DFT results

[LAK on r²SCAN geometries] InGaZnO4 (amorphous, low density, 5.53 g/cm³), O atom (bonded to 1 In, 1 Ga and 1 Zn; 3.34 Å from the defect) at interstitial H (charge -1; as H on metal; nearest metals In at 1.8 Å, In at 2.1 Å, Zn at 2.9 Å, In at 3.4 Å and In at 3.5 Å) (remark: such values missed their lab check; a learned potential made the glass; usually not the lowest form at this charge): quadrupole coupling C_Q of ¹⁷O = 4.78 MHz